First-principles data

Formula	Symmetry	Case	Functional	Remark	Result
gallium nitride	-	Li-Mg pair (Li_i–Mg_Ga), charge 0, atom: Mg with 4 N at 1.96 to 2.11 Å and 1 Li at 2.30 Å, part of the defect	DFT-r2SCAN	-	Bader charge of Mg (ground state) 1.61 e
rhombohedral LaAlO3	R-3c	Mg on Al's site next to Si on Al's site, charge 0, atom: Mg with 6 O at 1.99 to 2.06 Å, part of the defect	DFT-r2SCAN	-	Bader charge of Mg (ground state) 1.66 e
Mg atom dissolved interstitially in amorphous SiOCN with 11% H content	-	charge 0, mean over cells	DFT-r2SCAN	the glass is a bond-switching model	Bader charge of Mg (at the transition state of migration) 1.70 e; net spin moment (at the transition state of migration) 0.0 μB; distance from Mg to its nearest atom (at the transition state of migration) 1.78 Å; strain energy of the glass (at the transition state of migration) 5.96 eV
molybdenum disilicide	I4/mmm, No. 139	Mg substituting for Mo	DFT-r2SCAN	-	Bader charge of Mg 1.63 e; magnetic moment of Mg 0 μB; shortest Mg-Si distance 2.68 Å; shortest Mg-Mo distance 3.18 Å
dimolybdenum carbide	Pbcn, No. 60	diffusion of interstitial Mg, axes a < c < b	DFT-r2SCAN	-	Bader charge of Mg (in the lowest state) 1.53 e; magnetic moment of Mg (in the lowest state) 0 μB; relaxation volume (in the lowest state) 13.1 Å³; shortest Mg-C distance (in the lowest state) 2.32 Å; shortest Mg-Mo distance (in the lowest state) 2.36 Å
cuprous oxide	Pn-3m, No. 224	vacancy-Mg pair (Va_O–Mg_Cu), charge -1, atom: Mg with 4 O at 1.90 to 2.06 Å, part of the defect	DFT-r2SCAN	-	Bader charge of Mg (ground state) 1.66 e
bare MgO(100)	-	surface Mg atom (bonded to 3 O, and to Cl of the adsorbate; 0.4 Å above the adsorbate-free surface's top heavy atom) beside the adsorbed product of the step TiCl4 → TiCl3* + Cl*, coverage 0.71 per nm²	r2SCAN on r2SCAN+rVV10 geometries	the product may have lower forms	Bader charge of Mg (ground state) 1.67 e; Bader charge of Mg (with the core hole, counting its charge) 2.21 e
indium phosphide	-	H-Mg pair (H_i–Mg_In), charge 0, atom: Mg with 1 H at 2.06 Å and 3 P at 2.44 to 2.45 Å, part of the defect	DFT-r2SCAN	-	Bader charge of Mg (ground state) 1.53 e
HfZrO4	Pc	Mg on Hf's site next to Y on Hf's site, polar orthorhombic phase, Hf and Zr in alternate (001) planes, charge -1, atom: Mg with 7 O at 1.98 to 2.38 Å, part of the defect	DFT-r2SCAN	-	Bader charge of Mg (ground state) 1.70 e